Simulation summary

We ran r2SCAN+rVV10 on neutral antisite Zn on the Cr sublattice (ZnCr) in orthorhombic CrZnScO4 [Imma, no. 74] (28-atom cell, from the pure elements) and found that its defect formation enthalpy ΔHf is 3.12 eV.
When a neutral N monovacancy (VN) (site 3 of 3) in tetragonal Zr2Hf3C2N3 [I4mm, no. 107] (50-atom cell, from the pure elements) is calculated with DFT (r2SCAN), the defect formation enthalpy ΔHf is 3.66 eV.
When a neutral C monovacancy (VC) (site 1 of 3) in monoclinic Sn3Ge8C3 [Cm, no. 8] (42-atom cell, from the pure elements) is calculated with DFT (LDA) (remark: doubtful: it includes the strain energy of another functional's geometry), the defect formation enthalpy ΔHf is -1.11 eV.
When a neutral Al monovacancy (VAl) in AlTi3N2 MAX phase (48-atom cell, from the pure elements) is calculated with DFT (r2SCAN), the defect formation enthalpy ΔHf is 3.50 eV.